{"compound": "magnesium palladium telluride (MgPdTe)", "space_group": "F-43m", "method": "r2SCAN with spin-orbit coupling", "signed inversion gap at the r2SCAN level (positive if normal, negative if inverted) [eV]": -1.38}